- Co₁₅Mn₂La₂ [R3̄m, No. 166]: DFT (r2SCAN) saturation magnetisation μ_0M_s 1.44 T, degree of spin polarisation at the Fermi energy -44 %